Computed values

Formula, Symmetry, Case, Method, Remark, Substitutional energy [eV]
V5S8, "C2/m, no. 12", "Sc_V (site 1 of 3), 1 in 10", PBEsol, -, -1.72
EuAl3B4O12, R32, "S substituting for O (site 2 of 3), 1 in 24", SevenNet-l3i5 (machine-learned potential), -, 4.68
MgCa2BaSi2O8, "P-3, no. 147", "Sb_Si, 1 in 6", HSE06, doubtful: it includes the strain energy of another functional's geometry, 7.33
tetragonal CaSi2, -, "Hf_Ca, 1 in 10", HSE06, doubtful: it includes the strain energy of another functional's geometry, 0.84
PbAuNaTe2, "P-1, no. 2", "Sc_Pb, 1 in 6", PBEsol, -, -1.39
Mo3TaGe7Si, "Pm, no. 6", "Hf_Mo (next to 9 Ge), 1 in 6", r2SCAN, -, -0.02
A15 Nb3Ge, Pm-3n, "Au substituting for Nb, 1 in 24", OFR2, doubtful: it includes the strain energy of another functional's geometry, -0.01
Zn3BeTe4, "P3m1, no. 156", "B_Be, 1 in 4", PBEsol, -, 3.07
CoPd2Ni, Cmmm, "Zn substituting for Ni, 1 in 8", r2SCAN, doubtful: the cell isn't fully relaxed, -1.21
CuCoSnS4, Imma, "Fe substituting for Co, 1 in 4", PET-OMat-S (machine-learned potential), -, 0.09
In3Y10Te3, "P-62m, no. 189", "Br_Te, 1 in 6", r2SCAN, -, 1.14
IrMnHf2, "Fm-3m, no. 225", "Ni_Ir, 1 in 8", MACE-MPA-0 (machine-learned potential), -, 1.40
B3 MgSe, -, "Cd_Mg, 1 in 27", HSE06, -, 1.30
ZnIn7, Fm-3m, "Mg substituting for Zn, 1 in 4", r²SCAN+rVV10, -, -0.73
TiAl3-type InPd3, "I4/mmm, no. 139", "W_In, 1 in 8", r²SCAN+SOC, -, 2.13
BiKSeTe, "R3m, no. 160", "Sb_Se, 1 in 7", PET-OMat-S (machine-learned potential), -, 1.87
ilmenite NbLiO3, -, "Ir_Nb, 1 in 8", HSE06, -, 8.50
Nb3ZrN4, "P-6m2, no. 187", "P_N (next to 6 Nb), 1 in 16", r2SCAN, -, 3.35
Cu3AsSSe3, "Cm, no. 8", "Ge_As, 1 in 4", r2SCAN, -, -1.08
Cs2AgInCl6, I4/mmm, "Se substituting for Cl, 1 in 18", r2SCAN, -, 2.89
ordered W0.5Mo4.5Ge3, "C2, no. 5", "Nb_Mo (6-fold site), 1 in 18", r²SCAN+rVV10+SOC, doubtful: it includes the strain energy of another functional's geometry, -0.43
A15 V3Sb, "Pm-3n, no. 223", "Si_Sb, 1 in 8", PBEsol, -, -0.89
Al7P6As, "Imm2, no. 44", "Si_Al (site 1 of 4), 1 in 14", PET-OMat-S (machine-learned potential), -, 1.25
Mo3NbTi2N6, "R3, no. 146", "As_N (site 1 of 2), 1 in 24", PBEsol, -, 4.81
ordered Cs0.5Rb0.5CdSb, "P4mm, no. 99", "Te_Sb (site 1 of 2), 1 in 8", r2SCAN, -, -0.77
Zr5Te6, "P-3m1, no. 164", "Na_Zr (site 1 of 4), 1 in 15", HSE06, -, 1.46
Cu2CdSiS4, Pmn21, "Zr substituting for Cd, 1 in 4", r2SCAN, -, 0.27
CuPN2, "I-42d, no. 122", "Ir_Cu, 1 in 10", HSE06, -, 3.68
SnPb3S4, "Pm, no. 6", "Cu_Sn, 1 in 4", r²SCAN+rVV10, -, 0.92
HfSi2, "C2/c, no. 15", "Gd_Hf, 1 in 10", MACE-MPA-0 (machine-learned potential), -, 0.61
β1-AlCu3, -, "Si_Al, 1 in 8", HSE06, doubtful, 0.60
ADP (H6PNO4), "I-42d, no. 122", "Si_P, 1 in 4", PBEsol, doubtful: the cell's symmetry or starting geometry may have kept it from a lower structure, 1.46